RPBE on rescaled r²SCAN geometries predicts that a suspended 0.42 nm diameter [10-10]-oriented nanowire of titanium (Ti) (P6<sub>3</sub>/mmc) (4 atoms/cell) has a largest atomic magnetic moment of 1.10 μB and a net sum of the atomic magnetic moments (per 4-atom cell) of 4.40 μB.
PBEsol predicts that a suspended 1 nm diameter [100]-oriented nanowire of cobalt (Co) (Fm-3m) (26 atoms/cell) (remark: a lower magnetic state may have been missed) has a largest atomic magnetic moment of 1.89 μB, a lowest atomic magnetic moment (negative if opposed to the largest) of 1.60 μB and a net sum of the atomic magnetic moments (per 26-atom cell) of 45.00 μB.